Calculated properties

* amorphous InGaZnO4 of low density (5.53 g/cm³), O atom (bonded to 2 In, 1 Ga and 1 Zn; 3.07 Å from the defect) at interstitial H (charge -1; as a hydroxyl; nearest metals Zn at 2.4 Å, In at 2.5 Å, In at 2.5 Å, In at 2.6 Å and Ga at 2.9 Å): DFT (r2SCAN) (remark: not checked against measurements; a learned potential made the glass; it may ionize in a larger cell; metals trap two of the electrons, and in HSE06 such forms are almost never as stable as charge +1; without the cell's charged background, about 0.2 eV higher per unit of positive charge; with the core hole its sign may differ) O 1s XPS binding energy shift (initial-state approximation) referenced to the mean of all O sites in the defect-free film 0.27 eV, O 1s BE shift (initial state only, same atom, defective minus pristine) 0.04 eV